First-principles data

Compound & Symmetry & System & Functional & Result \\
\hline
CaMg2Al2Se6 (calcium magnesium aluminum selenide) & P1, No. 1 & - & hybrid DFT (HSE06) & mass per unit volume 3.294 g/cm^3; ⟨dNN⟩ 2.446 Å; a-axis length 7.440 Å; lattice constant b 7.471 Å; unit-cell parameter c 7.665 Å; average distance from Mg to its 4 nearest neighbors 2.559 Å \\
LuIn3GaN5 (lutetium indium gallium nitride) & R3m, No. 160 & - & hybrid DFT (HSE06) & mass per unit volume 7.337 g/cm^3; ⟨dNN⟩ 2.099 Å; a-axis length 3.480 Å; unit-cell parameter c 42.68 Å; average nearest-neighbor distance at the 4-coordinate Lu site 2.170 Å \\
Al3InSnO8 & Cm & - & DFT (r2SCAN) & mass per unit volume 4.871 g/cm^3; ⟨dNN⟩ 1.854 Å; a-axis length 12.14 Å; lattice constant b 3.090 Å; unit-cell parameter c 9.597 Å; lattice parameter β (conventional cell) 123.1 degrees \\
Nb-Co-Cu compound NbCo2Cu & Fm-3m, No. 225 & +0.75% (001) biaxial strain & DFT (r2SCAN) & mass per unit volume 9.318 g/cm^3; ⟨dNN⟩ 2.514 Å; minimum first-shell coordination distance d_min of Nb 2.514 Å; longest Nb–X distance (X = first-shell neighbor) 2.514 Å; relative change in the (001) interplanar spacing -1.140 % \\
Ca2SiSe5 & Cm, No. 8 & - & DFT-PBEsol & mass per unit volume 4.101 g/cm^3; ⟨dNN⟩ 2.451 Å; a-axis length 8.086 Å; lattice constant b 9.896 Å; unit-cell parameter c 5.462 Å; lattice parameter β (conventional cell) 111.2 degrees \\
CaPdAs2O6 & R3, No. 146 & - & DFT-PBEsol & mass per unit volume 4.346 g/cm^3; ⟨dNN⟩ 1.893 Å; a-axis length 5.651 Å; unit-cell parameter c 16.26 Å \\
AuCuGa2Te2Se2 & C2, No. 5 & - & DFT (r2SCAN) & mass per unit volume 6.531 g/cm^3; ⟨dNN⟩ 2.487 Å; a-axis length 13.33 Å; lattice constant b 5.860 Å; unit-cell parameter c 5.892 Å; lattice parameter β (conventional cell) 116.1 degrees \\
Sr2CuRuFe2Si4 & C222, No. 21 & - & DFT (r2SCAN) & mass per unit volume 5.335 g/cm^3; ⟨dNN⟩ 2.545 Å; a-axis length 5.814 Å; lattice constant b 10.39 Å; unit-cell parameter c 5.808 Å; average nearest-neighbor distance at the 4-coordinate Cu site 2.426 Å \\
HgI2Br & P1, No. 1 & - & HSE06+D3 & mass per unit volume 5.316 g/cm^3; ⟨dNN⟩ 2.564 Å; a-axis length 7.248 Å; lattice constant b 7.250 Å; unit-cell parameter c 7.969 Å; ⟨dNN⟩ for Br 2.462 Å \\
Mn2FeCoHfZrSi4 & P2 & - & DFT (r2SCAN) & mass per unit volume 7.127 g/cm^3; ⟨dNN⟩ 2.429 Å; a-axis length 5.244 Å; lattice constant b 5.242 Å; unit-cell parameter c 5.772 Å; lattice parameter β (conventional cell) 117.0 degrees \\
Ba3Ti2O6 & I4/mmm & - & DFT-PBEsol & mass per unit volume 5.961 g/cm^3; ⟨dNN⟩ 2.172 Å; a-axis length 3.967 Å; unit-cell parameter c 21.37 Å; mean radius of the first coordination shell around the oxygen site 1.975 Å \\
RhCo3Pt2 & P2/m & - & DFT-PBEsol & mass per unit volume 14.59 g/cm^3; ⟨dNN⟩ 2.594 Å; a-axis length 4.495 Å; lattice constant b 2.642 Å; unit-cell parameter c 6.424 Å; lattice parameter β (conventional cell) 91.69 degrees \\
ordered In0.5Ga0.5Te & P3m1, No. 156 & - & r2SCAN+D3(BJ) & mass per unit volume 5.518 g/cm^3; ⟨dNN⟩ 2.683 Å; a-axis length 4.188 Å; unit-cell parameter c 17.42 Å; average nearest-neighbor distance at the 3-coordinate Te site 2.759 Å \\
LuNbO4 (lutetium niobium oxide) & P2_1/c, No. 14 & - & DFT (r2SCAN) & mass per unit volume 7.211 g/cm^3; ⟨dNN⟩ 2.005 Å; a-axis length 5.805 Å; lattice constant b 4.907 Å; unit-cell parameter c 5.768 Å; lattice parameter β (conventional cell) 111.5 degrees \\
ordered AlP0.5As0.5 & R3m, No. 160 & - & DFT (r2SCAN) & mass per unit volume 3.067 g/cm^3; ⟨dNN⟩ 2.392 Å; a-axis length 3.940 Å; unit-cell parameter c 19.31 Å; average nearest-neighbor distance at the 4-coordinate Al site 2.414 Å \\
As2TlO4F & C2/m, No. 12 & - & DFT-PBEsol & mass per unit volume 7.068 g/cm^3; ⟨dNN⟩ 2.064 Å; a-axis length 10.32 Å; lattice constant b 3.465 Å; unit-cell parameter c 6.157 Å; lattice parameter β (conventional cell) 111.1 degrees \\
Y-Ru-Zn compound YRuZn & P-6m2, No. 187 & - & DFT (r2SCAN) & mass per unit volume 7.391 g/cm^3; ⟨dNN⟩ 2.681 Å; a-axis length 4.315 Å; unit-cell parameter c 3.557 Å; average nearest-neighbor distance at the 3-coordinate Zn site 2.491 Å \\
BaCuBi & P-6m2 & - & DFT (r2SCAN) & mass per unit volume 7.334 g/cm^3; ⟨dNN⟩ 3.017 Å; a-axis length 4.683 Å; unit-cell parameter c 4.885 Å; average nearest-neighbor distance at the 3-coordinate Bi site 2.704 Å \\
Pb3InO (lead indium oxide) & Pm-3m, No. 221 & - & DFT-PBEsol & mass per unit volume 10.08 g/cm^3; ⟨dNN⟩ 2.699 Å; a-axis length 4.985 Å; average nearest-neighbor distance at the 2-coordinate Pb site 2.493 Å \\
In4NP2As & Cm & - & DFT (r2SCAN) & mass per unit volume 5.407 g/cm^3; ⟨dNN⟩ 2.376 Å; a-axis length 13.41 Å; lattice constant b 4.048 Å; unit-cell parameter c 7.025 Å; lattice parameter β (conventional cell) 100.6 degrees \\
Zr2NiSn & P21/m & - & DFT (r2SCAN) & mass per unit volume 7.454 g/cm^3; ⟨dNN⟩ 2.652 Å; a-axis length 5.685 Å; lattice constant b 3.784 Å; unit-cell parameter c 7.889 Å; lattice parameter β (conventional cell) 109.1 degrees \\
ordered Cs0.5K0.5Ga0.5In0.5Cl3 & R3, No. 146 & - & DFT (r2SCAN) & mass per unit volume 3.126 g/cm^3; ⟨dNN⟩ 2.652 Å; a-axis length 7.678 Å; unit-cell parameter c 17.77 Å; average nearest-neighbor distance at the 6-coordinate Ga site 2.392 Å \\
Sr2HfAlO6 (strontium hafnium aluminum oxide) & Fm-3m, No. 225 & - & DFT (r2SCAN) & mass per unit volume 6.410 g/cm^3; ⟨dNN⟩ 2.091 Å; a-axis length 7.905 Å; average nearest-neighbor distance at the 6-coordinate Hf site 2.058 Å \\
ScGeNO2 & Imma, No. 74 & - & DFT (r2SCAN) & mass per unit volume 5.405 g/cm^3; ⟨dNN⟩ 1.955 Å; a-axis length 5.203 Å; lattice constant b 7.365 Å; unit-cell parameter c 5.246 Å; average nearest-neighbor distance at the 11-coordinate Sc site 2.591 Å \\